Simulation summary

YBS3 [P21/c] / r²SCAN+SOC / SOC-induced valence-band spin splitting 0.00 meV / valence-band linear Rashba/Dresselhaus spin-splitting coefficient 0.00 eV Å / magnitude of the conduction-band spin splitting 0.00 meV / SOC-induced spin-splitting parameter α (conduction band) 0.00 eV Å